LAK ΔSCF on r2SCAN geometries gives an In atom (with a share of the trapped electrons; neighbours O at 2.27, 2.31 and 2.37 Å; nearest metal Zn at 3.00 Å; 2.82 Å from the defect) at interstitial H (charge -1; as a hydroxyl; nearest metals Ga at 2.3 Å, Zn at 2.4 Å, Zn at 2.5 Å, Zn at 2.6 Å and In at 2.6 Å) in a-InGaZnO₄ obtained at a quenching rate of 3 K ps⁻¹ (remark: not checked against measurements; a learned potential made the glass; it may ionize in a larger cell; metals trap two of the electrons, and in HSE06 such forms are almost never as stable as charge +1; without the cell's charged background, about 0.2 eV higher per unit of positive charge) a core-level In 3d binding-energy shift (relative to its element's mean in the defect-free film) of -0.78 eV.
r2SCAN ΔSCF on HSE06 geometries predicts that an In atom (bonded to 4 O at 2.12 to 2.18 Å and 1 N at 2.14 Å; bonded to the added N; 0.9 Å into the amorphous InGaZnO4 from the interface) at an O vacancy with added NH (charge 0; 1.6 Å into the amorphous InGaZnO4 from the interface) in a stack of amorphous SiO2 on amorphous InGaZnO4 (remark: atoms' shifts narrowly missed their lab check; one small model of the interface) has a core-level In 3d binding-energy shift (relative to the same atom without the defect) of -0.15 eV.
LAK ΔSCF on r2SCAN geometries predicts that an In atom (neighbours O at 2.07, 2.11, 2.22, 2.22, 2.26 and 2.30 Å; nearest metal Ga at 3.06 Å; 2.69 Å from the defect) at interstitial H (charge +1; as a hydroxyl; nearest metals In at 2.4 Å, In at 2.6 Å, In at 2.7 Å, Ga at 2.8 Å and Ga at 2.8 Å) in amorphous phase of In-Ga-Zn-O with 4:1:1 cation stoichiometry (remark: not checked against measurements; a learned potential made the glass; includes a lasting rearrangement of the glass; without the cell's charged background, about 0.2 eV higher per unit of positive charge) has a core-level In 3d binding-energy shift (relative to its element's mean in the defect-free film) of 0.22 eV.
LAK ΔSCF on r2SCAN geometries gives the nearest metal to an H on metal at an O vacancy holding two H (charge 0) in amorphous phase of In-Ga-Zn-O with 2:1:2 cation stoichiometry (remark: not checked against measurements; a learned potential made the glass; some sites include a lasting rearrangement of the glass) a core-level In 3d binding-energy shift (relative to its element's mean in the defect-free film, mean over 7 sites where that is In) of -0.09 eV, a core-level In 3d binding-energy shift (relative to its element's mean in the defect-free film, lowest of 7 sites where that is In) of -0.39 eV, a core-level In 3d binding-energy shift (relative to its element's mean in the defect-free film, highest of 7 sites where that is In) of 0.15 eV and a scatter (1σ) of the core-level In 3d binding-energy shift (over 7 sites where that is In) of 0.16 eV.
HSE06 ΔSCF on r2SCAN geometries predicts that an In atom (with a share of the trapped electrons; neighbours O at 2.10, 2.14 and 2.15 Å; nearest metal Zn at 2.64 Å; 2.72 Å from the defect) at interstitial H (charge -1; as a hydroxyl; nearest metals Zn at 2.2 Å, Zn at 2.4 Å, Zn at 2.5 Å, In at 2.7 Å and In at 2.7 Å) in amorphous oxide of In and Zn in the atomic ratio 1:2 (remark: not checked against measurements; a learned potential made the glass; metals trap two of the electrons, and in HSE06 such forms are almost never as stable as charge +1; includes a lasting rearrangement of the glass; without the cell's charged background, about 0.2 eV higher per unit of positive charge) has a core-level In 3d binding-energy shift (relative to its element's mean in the defect-free film) of -0.02 eV.
HSE06 ΔSCF on r2SCAN geometries gives an In atom (with a share of the trapped electrons; neighbours O at 2.12, 2.13, 2.16 and 2.47 Å; nearest metal In at 3.07 Å; 1.64 Å from the defect) at an O vacancy (charge 0; the missing O was bonded to 3 In; nearest metals In at 1.6 Å, In at 2.0 Å, In at 2.1 Å, Zn at 3.6 Å and Zn at 3.6 Å) in amorphous oxide of In and Zn in the atomic ratio 2:1 (remark: not checked against measurements; a learned potential made the glass) a core-level In 3d binding-energy shift (relative to its element's mean in the defect-free film) of -0.25 eV.
HSE06 ΔSCF on r2SCAN geometries gives an In atom (neighbours O at 2.12, 2.14, 2.15 and 2.23 Å; H at 1.80 Å; nearest metal In at 3.24 Å; 1.8 Å from the defect) at an O vacancy holding two H (charge 0; as two H on metals; the missing O was bonded to 2 In and 2 Ga; nearest metals Ga at 2.2 Å, Ga at 2.2 Å, In at 2.3 Å, In at 2.8 Å and In at 3.4 Å) in amorphous oxide of In and Ga in the atomic ratio 1:1 (remark: not checked against measurements; a learned potential made the glass) a core-level In 3d binding-energy shift (relative to its element's mean in the defect-free film) of 0.16 eV.
LAK ΔSCF on r2SCAN geometries predicts that the nearest metal to an H on metal at interstitial H (charge -1) in amorphous phase of In-Ga-Zn-O with 10:1:1 cation stoichiometry (remark: not checked against measurements; a learned potential made the glass; without the cell's charged background, about 0.2 eV higher per unit of positive charge; some sites aren't minima in HSE06; some sites include a lasting rearrangement of the glass; most sites probably have a lower form) has a core-level In 3d binding-energy shift (relative to its element's mean in the defect-free film, mean over 24 sites where that is In) of -0.11 eV, a core-level In 3d binding-energy shift (relative to its element's mean in the defect-free film, lowest of 24 sites where that is In) of -0.62 eV, a core-level In 3d binding-energy shift (relative to its element's mean in the defect-free film, highest of 24 sites where that is In) of 0.33 eV, a core-level In 3d binding-energy shift (relative to its element's mean in the defect-free film, mean over the 10 sites where it's bonded to 4 O and 1 H) of 0.04 eV and a core-level In 3d binding-energy shift (relative to its element's mean in the defect-free film, mean over the 14 sites where it's bonded to 5 O and 1 H) of -0.21 eV.
HSE06 ΔSCF on r2SCAN geometries predicts that the Hf(In) defect in zinc-blende indium(III) phosphide (F4̄3m, #216) (charge +1, atom: In with 4 P at 2.55 to 2.60 Å, 4.2 Å from the defect) (remark: such values missed their lab check, which had only other elements; one k-point can split like atoms by about 0.3 eV) has a core-level In 3d binding-energy shift (relative to the perfect crystal) of 0.30 eV.
r2SCAN ΔSCF predicts that an In atom (with a share of the trapped electrons; neighbours O at 2.13, 2.19, 2.19 and 2.22 Å; nearest metal In at 3.01 Å; 1.68 Å from the defect) at an O vacancy (charge 0; the missing O was bonded to 3 In; nearest metals In at 1.7 Å, In at 1.9 Å, In at 2.0 Å, In at 3.6 Å and Zn at 3.7 Å) in amorphous phase of In-Ga-Zn-O with 3:1:1 cation stoichiometry (remark: not checked against measurements; a learned potential made the glass) has a core-level In 3d binding-energy shift (relative to its element's mean in the defect-free film) of -0.08 eV.
LAK ΔSCF on r2SCAN geometries predicts that an In atom (with a share of the trapped electrons; neighbours O at 2.06, 2.06, 2.15 and 2.41 Å; nearest metal In at 2.83 Å; 4.22 Å from the defect) at interstitial H (charge -1; as a hydroxyl; nearest metals In at 2.6 Å, In at 3.0 Å, In at 3.0 Å, In at 3.3 Å and In at 3.3 Å) in amorphous oxide of In and Zn in the atomic ratio 5:1 (remark: not checked against measurements; a learned potential made the glass; the structure isn't a minimum in HSE06; it may ionize in a larger cell; metals trap two of the electrons, and in HSE06 such forms are almost never as stable as charge +1; includes a lasting rearrangement of the glass; without the cell's charged background, about 0.2 eV higher per unit of positive charge) has a core-level In 3d binding-energy shift (relative to its element's mean in the defect-free film) of -0.66 eV.
r2SCAN ΔSCF predicts that an In atom (with a share of the trapped electrons; neighbours O at 2.15, 2.20, 2.31 and 2.61 Å; nearest metal In at 2.87 Å; 5.34 Å from the defect) at interstitial H (charge -1; as a hydroxyl; nearest metals Ga at 2.4 Å, Zn at 2.5 Å, In at 2.6 Å, Zn at 2.8 Å and Zn at 2.8 Å) in amorphous phase of In-Ga-Zn-O with 1:3:2 cation stoichiometry (remark: not checked against measurements; a learned potential made the glass; metals trap two of the electrons, and in HSE06 such forms are almost never as stable as charge +1; without the cell's charged background, about 0.2 eV higher per unit of positive charge) has a core-level In 3d binding-energy shift (relative to its element's mean in the defect-free film) of -0.03 eV.
r2SCAN ΔSCF predicts that an In atom (with a share of the trapped electrons; neighbours O at 2.14, 2.15 and 2.17 Å; nearest metal Ga at 2.69 Å; 1.69 Å from the defect) at an O vacancy (charge 0; the missing O was bonded to 1 In and 2 Ga; nearest metals Ga at 1.6 Å, In at 1.7 Å, Ga at 2.8 Å, Ga at 3.2 Å and Ga at 3.6 Å) in amorphous phase of In-Ga-Zn-O with 2:3:1 cation stoichiometry (remark: not checked against measurements; a learned potential made the glass; includes a lasting rearrangement of the glass) has a core-level In 3d binding-energy shift (relative to its element's mean in the defect-free film) of -0.27 eV.
HSE06 ΔSCF on r2SCAN geometries predicts that an In atom (with a share of the trapped electrons; neighbours O at 2.15, 2.17, 2.18, 2.22 and 2.38 Å; nearest metal In at 3.16 Å; 1.99 Å from the defect) at an O vacancy holding one H (charge -1; as H on metal; the missing O was bonded to 3 In and 1 Zn; nearest metals In at 2.0 Å, In at 2.0 Å, Zn at 2.3 Å, In at 2.7 Å and Zn at 3.2 Å) in amorphous In-Ga-Zn oxide (In:Ga:Zn = 4:2:3) (remark: not checked against measurements; a learned potential made the glass; it may ionize in a larger cell; metals trap two of the electrons, and in HSE06 such forms are almost never as stable as charge +1; without the cell's charged background, about 0.2 eV higher per unit of positive charge) has a core-level In 3d binding-energy shift (relative to its element's mean in the defect-free film) of -0.97 eV.
LAK ΔSCF on r2SCAN geometries gives an In atom (with a share of the trapped electrons; neighbours O at 2.15, 2.21, 2.28 and 2.63 Å; nearest metal In at 2.77 Å; 3.51 Å from the defect) at interstitial H (charge -1; as a hydroxyl; nearest metals Ga at 2.4 Å, Ga at 2.4 Å, Ga at 2.5 Å, Ga at 2.7 Å and In at 2.9 Å) in amorphous oxide of In and Ga in the atomic ratio 1:2 (remark: not checked against measurements; a learned potential made the glass; metals trap two of the electrons, and in HSE06 such forms are almost never as stable as charge +1; includes a lasting rearrangement of the glass; without the cell's charged background, about 0.2 eV higher per unit of positive charge) a core-level In 3d binding-energy shift (relative to its element's mean in the defect-free film) of -0.33 eV.
LAK ΔSCF on r2SCAN geometries predicts that an In atom (neighbours O at 2.05, 2.05, 2.10 and 2.17 Å; nearest metal Ga at 3.22 Å; 2.55 Å from the defect) at an O vacancy (charge +2; the missing O was bonded to 3 In and 1 Zn; nearest metals Zn at 2.4 Å, In at 2.4 Å, In at 2.5 Å, In at 2.7 Å and In at 2.9 Å) in amorphous In-Ga-Zn oxide (In:Ga:Zn = 1:3:6) (remark: not checked against measurements; a learned potential made the glass; includes a lasting rearrangement of the glass; without the cell's charged background, about 0.2 eV higher per unit of positive charge) has a core-level In 3d binding-energy shift (relative to its element's mean in the defect-free film) of 0.67 eV.